First-principles data

| Formula | System | Functional | Calculated widest gap in the density of states around E_F [eV] | Calculated ε(lowest unoccupied) − ε(highest occupied) [eV] |
|---|---|---|---|---|
| Ga₂ZnO₄ spinel | Ca on the Zn site (Ca_Zn), sublattice concentration 1/8 | HSE06 | 4.390 | 4.390 |